Calculated properties

Mo4SSe7 (P3m1, no. 156), +1.6% (0001) biaxial strain | optB88-vdW | hole conductivity effective mass (directional harmonic mean) 0.922 m_e
L12 LaPd3, -3% (001) biaxial strain | r2SCAN (remark: without LO-TO splitting) | maximum zone-center phonon frequency (no LO-TO splitting) 168 cm-1
GeN2Sn (Ima2, no. 46), +1% (001) biaxial strain | PBEsol | longest Sn bond length in the first coordination shell 2.261 Å | strain perpendicular to the (001) plane -0.447 %
Cl2OSr2 (Cmmm, no. 65), at 6 GPa | r2SCAN | volume per atom 21.5 A^3/atom
S3Sb2Sc2Te3 (C2/m, no. 12) | PBE+D3(BJ) | K0 34 GPa
Ti2TaMoSe8 (Pmm2), +2.4% biaxial strain in the (010) plane, other dimensions held | PBEsol | N(E) within ~0.4 eV of EF 0.506 states/eV per atom
BiFe2O6Ru (R3, no. 146), at 3 GPa | LAK | N(E) within ~0.2 eV of EF 0.452 states/eV per atom | DOS spin polarization near EF -99.90 % | largest local spin magnetic moment μ_spin 3.983 Bohr magnetons
θ-CuGa2, +1.5% axial strain along [110] at fixed cross-section | PBE | mean nearest-neighbour (NN) spacing 2.570 Å | shortest bond length from Ga to its first coordination sphere 2.546 Å | longest Ga bond length in the first coordination shell 2.879 Å